DFT results

1. cinnabar-type mercury telluride: DFT (PBE) lowest optical phonon at the zone centre (negative if imaginary) 16.07 cm⁻¹
2. WC-type molybdenum phosphide, [0001] axis strained uniaxially by -0.8%: SevenNet-0 (machine-learned potential) lowest optical phonon at the zone centre (negative if imaginary) 269.9 cm⁻¹